Computed values

the aqueous cleavage of the Si-H bond of Si-H at a corner of a ten-atom cage cut from silicon and capped with H, as on a (111) face (a cluster model of silicon) by water (helped by H3PO4) (3 further explicit waters, etchant at 1 mol/L, associative path) was studied in ωB97M-V/SMD//B3LYP-D4 (remark: this method missed its lab check), where its relative electronic energy of the pre-reactive complex (separated reactants set to zero) equals -33.0 kJ/mol, its relative electronic energy of TS1 (Si–O formation and H transfer, separated reactants set to zero) equals 101.1 kJ/mol, its ΔE_elec of the intermediate (adduct) vs. separated reactants equals 103.6 kJ/mol, its electronic energy of the second transition state relative to the separated reactants (Si-H breaks and 2 H transfers) equals 113.0 kJ/mol and its electronic energy of the exit-channel complex relative to the separated-reactant asymptote equals -47.2 kJ/mol.
gaseous BeH2 (name: beryllium dihydride) was studied in G0W0@ωB97X-D3(BJ)//ωB97X-D3(BJ), where its IE of occupied level 1, numbered from the top with degenerate levels merged equals 12.0 eV.
Within LAK ΔSCF on r2SCAN geometries, a random atom in amorphous In-Ga-Zn oxide (In:Ga:Zn = 1:2:1) (defect-free) (remark: not checked against measurements; a learned potential made the glass) is found to have a mean shift in Ga 2p core-electron binding energy (ΔCEBE) across 16 sites, measured from the gallium average in the defect-free film of 0.11 eV, a Ga 2p chemical shift with respect to the average Ga 2p binding energy in the defect-free film, lowest of 16 sites of -0.32 eV, a Ga 2p core-level shift (CLS) from the mean Ga 2p BE of the defect-free film, maximum across 16 sites of 0.54 eV, a 1-standard-deviation spread of the Ga 2p XPS chemical shift over 16 sites of 0.23 eV, a mean Ga 2p core-level binding-energy shift over the 11 sites bonded to 4 O (relative to the Ga mean in the defect-free film) of 0.12 eV and a mean Ga 2p core-level binding-energy shift over the 5 sites bonded to 5 O (relative to the Ga mean in the defect-free film) of 0.08 eV.
An O atom (bonded to 2 In and 1 Ga; 1.84 Å from the defect) at interstitial H (charge +1; as a hydroxyl; nearest metals Zn at 2.3 Å, In at 2.6 Å, In at 2.6 Å, In at 2.6 Å and In at 3.0 Å) in amorphous oxide with a metal composition of In:Ga:Zn = 3:1:1 was studied in LAK on r2SCAN geometries (remark: such values missed their lab check; a learned potential made the glass; the structure isn't a minimum in HSE06; includes a lasting rearrangement of the glass), where its nuclear quadrupole coupling constant C_Q of ¹⁷O equals 3.35 MHz.
a (110) superlattice of perovskite SrTiO3 and SrZrO3 (1 and 3 cation planes in turn, stress-free, space group P21, pseudocubic axes a ≤ b) was studied in DFT-PBEsol (remark: not checked against measurements; the cell is polar, so this may be a frozen ferroelectric's response; omits the quantum motion that keeps real SrTiO3 non-polar), where its ionic polarisation using formal charges equals 7.9 μC/cm2.
Within RPBE//r2SCAN+rVV10, the removal of one surface atom as GeCl4(g) on Si₀.₅Ge₀.₅(100) with the buckled-dimer p(2×2) reconstruction, originally bare, with an adsorbed Cl density of 9.8 atoms nm⁻² (1.23 nm² cell) (remark: not checked against measurements; a rebuilt layer, which a real surface needn't reach; an upper bound; one random arrangement of the alloy) is found to have a removal energy at the easiest site found, with any ligands taken from the surface of 1.29 eV.
P at an interstitial site (Pᵢ) in TaC (tantalum monocarbide) (Fm-3m, cubic) (P takes a site of C and pushes that atom out, under 1 bar of P2, if no compound forms) was studied in r2SCAN+rVV10 on rescaled r2SCAN geometries (remark: not checked against measurements; the small cell strains the interstitial, raising its energy), where its log10 of the phosphorus solubility (atoms per host atom) at 100 °C equals -86.3, its log10 of the phosphorus solubility (atoms per host atom) at 400 °C equals -49.6 and its log10 of the phosphorus solubility (atoms per host atom) at 800 °C equals -32.6.
Within r2SCAN+rVV10, a single Ti adatom at a close-packed step on vicinal V(110) (remark: this method missed its lab check on barriers) is found to have an Ea for step descent by hopping (initial state at the upper step edge) of 1.607 eV and a step-descent barrier by exchange, from the upper step edge of 0.783 eV.
Within PBEsol on r2SCAN geometries, Be on Si's site in CoSi2 (Fm-3m) (remark: not checked against measurements) is found to have a dissolution energy of Be with elemental bulk Be and Si as reference states of 1.21 eV.
an orthorhombic (Pca2_1) Hf₀.₅Zr₀.₅O₂(001) ferroelectric capacitor with Ti-terminated TiN(111) electrodes at zero bias (8 cation planes thick, ordered alloy, rock-salt TiN strained to fit the film, abrupt single-domain model, polarization counted from cubic fluorite, with Ta in place of the metal of the electrode's first plane at its top interface, polarized away from the top interface, at the interface that the polarization points toward) was studied in r2SCAN+rVV10 (remark: not checked against measurements; the film became distorted at an interface; the film reconstructed here), where its height of the first electrode layer above the film's outermost cations equals 2.63 Å, its rumpling of the electrode's first atomic plane equals 0.24 Å, its area-normalized Bader charge of the adjacent half-electrode equals 5.50 e/nm², its average net Bader charge of the outermost O in the film equals -1.41 e and its height of the film's outermost O atom relative to its last cation plane equals 1.55 Å.
A defect pair of Ga-site Al and Ga-site Sn (Al_Ga–Sn_Ga) in wurtzite gallium(III) nitride (P6₃mc, hexagonal) (charge +1, atom: Sn with 4 N at 2.04 to 2.05 Å, part of the defect) was studied in r2SCAN ΔSCF (remark: such values missed their lab check, which had only other elements), where its Sn 3d XPS chemical shift vs. Sn on the Ga site (q = +1) equals 0.01 eV, its Sn 3d BE shift due to initial-state effects, relative to the Sn-on-Ga defect at q = +1 equals 0.00 eV and its final-state contribution to the Sn 3d core-level shift relative to Sn on the Ga site in charge state +1 equals 0.01 eV.
Within r2SCAN+rVV10, a lone V ad-atom on Ru(0001) is found to have a d(ad–Ru), shortest, most stable site of 2.27 Å, an adatom height at the lowest-energy site, relative to the outermost atom of the clean surface of 1.65 Å, a Bader charge at the lowest-energy site of 0.85 e and an abs(μ_spin) on the adatom (Hirshfeld, lowest site) of 0.00 Bohr magnetons.
A Zn atom (bonded to 4 O; 2.54 Å from the defect) at interstitial H (charge -1; as a hydroxyl; nearest metals Zn at 2.2 Å, Zn at 2.4 Å, Zn at 2.4 Å, Zn at 2.5 Å and Zn at 2.6 Å) in Ga-Zn-O in the amorphous phase (Ga:Zn at. ratio 1:2) was studied in HSE06 on r2SCAN geometries (remark: such values missed their lab check; a learned potential made the glass; metals trap two of the electrons, and in HSE06 such forms are almost never as stable as charge +1; includes a lasting rearrangement of the glass), where its nuclear quadrupole coupling constant C_Q of ⁶⁷Zn equals 36.6 MHz.
The ligand transfer F* + SiCl3(CH3) → Cl* + SiFCl2(CH3), which hands Cl to a top Ga atom (originally bonded to 5 F) on five-coordinate site of GaF₃(01-12) (2.01 nm² cell) was studied in RPBE//r2SCAN+rVV10 (remark: r2SCAN+rVV10 missed its lab check on barriers), where its intrinsic activation energy (relative to the adsorbed reactant) equals 0.59 eV, its transition-state energy relative to the separated reactants equals 0.89 eV and its reverse barrier from the adsorbed products equals 0.65 eV.
The reaction N-H* + MoO2Cl2 → N-MoO2Cl* + HCl (first ligand exchange) on TiN(111), with a full layer of NH in the places of the next N (0.93 nm² cell) was studied in RPBE//r2SCAN+rVV10 (remark: r2SCAN+rVV10 missed its lab check on barriers; a lower path may exist; other bonds change too; the path was followed in a higher electronic state), where its activation energy (largest minimum-to-saddle rise) equals 1.56 eV and its activation energy of the reverse step, largest rise from a minimum to a saddle equals 1.16 eV.
Within DD-RSH-CAM, Al-site K (K_Al) in ordered Ga₀.₈₇₅Al₀.₁₂₅As (F-43m, cubic) (an ordered alloy) (remark: a further charge may be stable) is found to have a highest stable charge state of 0.00 e and a lowest stable net charge of -2 e.
Within r2SCAN+rVV10, initially clean, unterminated 4H-SiC(11-20) after adsorbing 22.4 nm⁻² of O (1.07 nm² cell) (remark: a lower structure may exist; a rebuilt layer, which a real surface needn't reach; this method missed its lab check on level shifts) is found to have a valence band maximum of the slab's upper half relative to vacuum of -7.28 eV and a conduction band minimum of the slab's upper half relative to vacuum of -4.45 eV.
Within DFT-HSE06, O vacancy with 2 added H atoms near the amorphous La₂O₃/amorphous SiO₂ interface (0.5 Å into the amorphous La2O3 from interface 1) (remark: one site in one model; the passivant doesn't stay bonded at the defect; includes a wider rearrangement of the stack; an unsure charge correction; this method missed its lab check) is found to have an ε(+4/+2) − E_VBM, a-La₂O₃ of 2.43 eV.
A defect pair of N-site O and N-site O (O_N–O_N) in hexagonal boron nitride (at the measured lattice, charge +1, spin 1/2, about Cs symmetry, nucleus: N with 3 B at 1.43 to 1.48 Å, 2.9 Å from the atom with the most spin) was studied in DFT-HSE06, where its ¹⁴N HFC principal value Aii (lowest in magnitude) equals 0.95 MHz, its ¹⁴N principal hyperfine coupling constant (middle by magnitude) equals 1.06 MHz, its largest-magnitude principal value of the ¹⁴N hyperfine tensor equals 1.68 MHz and its part of the ¹⁴N hyperfine constant a_iso due to core-electron spin polarization equals 0.04 MHz.
Within DFT-r2SCAN, a free-standing 3.1 nm thick (0001) film of Pd2Al3 (P-3m1) (30 atomic layers, both faces Al-terminated and cut 1.02 Å above the next Pd layer, 300 K, current along [1-100]) (remark: not checked against measurements) is found to have a ballistic electrical conductance per unit width with a rigid -0.2 eV shift of the Fermi level of 22.1 G₀/nm, a ballistic electrical conductance per unit width with a rigid -0.1 eV shift of the Fermi level of 22.0 G₀/nm, a ballistic electrical conductance per unit width with a rigid +0.1 eV shift of the Fermi level of 19.7 G₀/nm and a ballistic electrical conductance per unit width with a rigid +0.2 eV shift of the Fermi level of 19.6 G₀/nm.
Within DFT-r2SCAN, a defect pair of Ga-site B and As-site O (B_Ga–O_As) in zincblende gallium(III) arsenide (F-43m, cubic) (charge +1, Cs symmetry, local vibrational mode: the 2nd highest of 4) (remark: the structure may be metastable in r2SCAN) is found to have a fraction of the mode's kinetic energy localized on the defect's B atom of 0.89, a fraction of the mode's kinetic energy localized on the defect's O atom of 0.06, a squared amplitude of the normalised mass-weighted eigenvector on one As atom at a distance of 2.15 Å from the defect B of 0.02 and a vibration angle of the defect's B atom from a ⟨110⟩ direction of 0 deg.
Within LAK on r2SCAN geometries, an O atom (bonded to 3 In and 1 Zn at 1.98 to 2.24 Å) in amorphous In-Ga-Zn oxide (In:Ga:Zn = 2:3:1) (defect-free, quenched sample 3) (remark: such values missed their lab check; a learned potential made the glass) is found to have a nuclear quadrupole coupling constant C_Q of ¹⁷O of 2.27 MHz.
Within PW6B95-D3(BJ)//ωB97X-D3(BJ), an intermediate of the gas-phase ligand exchange Co(Me-amd)2 + Al(CH3)3 → Co(Me-amd)(CH3) + Al(Me-amd)(CH3)2 (quartet, with both the old and the new bonds; Me-amd: N,N'-dimethylacetamidinate) (remark: not checked against measurements) is found to have an enthalpy relative to the separated reactants at 298 K of -145.0 kJ/mol.
Within r2SCAN on HSE06 geometries, a defect pair of Al-site Mg and Al-site Mg (Mg_Al–Mg_Al) in α-aluminum oxide (R-3c, rhombohedral) (charge +1, spin 3/2, about C1 symmetry, nucleus: Mg with 6 O at 1.90 to 2.28 Å, part of the defect, 2.01 Å from the atom with the most spin) (remark: the ground state is unsure; the isotropic part lacks core polarization) is found to have a ²⁵Mg isotropic hyperfine coupling constant of 1.42 MHz and an anisotropic ²⁵Mg hyperfine coupling constant b (A∥ = a + 2b) of 0.12 MHz.